## free-standing HfO$_2$ slab (parent phase: monoclinic P21/c, orientation: ($\bar{1}$01), cation layers: 3), clean surface
r2SCAN+rVV10 results
remark: not checked against measurements; the film left that phase as it relaxed, and what it became depends on the search
excess energy per surface area (mean of both faces, relative to the crystal): 1.655 J/m²
energy relative to the bulk monoclinic (P21/c) phase: 1194.2 meV per cation
magnitude of the difference between its faces' vacuum levels: 0.00 eV

## slab model of the orthorhombic Pca21 ZrO$_2$ (101) surface (free-standing, 8 cation layers), c is the polar axis, O adatoms bound as peroxide, 3 per 37 Å² on each surface
one-shot HSE06 on r2SCAN+rVV10 orbitals and geometries results
remark: not checked against measurements; includes the effect of the field from its faces' net charge
excess energy per surface area (mean of both faces, relative to the crystal and free O2 at 0 K): 2.290 J/m²
energy relative to the bulk monoclinic (P21/c) phase and free O2 at 0 K: 724.9 meV per cation
energy change from the bare film (per O added as a peroxide, taking up O2, negative if favorable): 0.394 eV

## slab model of the orthorhombic Pca21 Hf$_{0.5}$Zr$_{0.5}$O$_2$ (101) surface (free-standing, 6 cation layers), adsorbate-free, polar along c, Hf and Zr ordered in alternate layers
HSE06 on r2SCAN+rVV10 geometries results
remark: not checked against measurements; includes the effect of the field from its faces' net charge
excess energy per surface area (mean of both faces, relative to the crystal): 1.702 J/m²
energy relative to the bulk monoclinic (P21/c) phase: 718.2 meV per cation

## a free-standing (0001) film of 4 cation layers cut from wurtzite (P63mc) AlN, bare, faces named by its polarization as cut
r2SCAN+rVV10 results
remark: not checked against measurements; the film left that phase as it relaxed, and what it became depends on the search
excess energy per surface area (mean of both faces, relative to the crystal): 2.473 J/m²
energy relative to the bulk wurtzite (P63mc) phase: 643.0 meV per cation
vacuum level at the polarization's positive face minus that at its negative face: -0.02 eV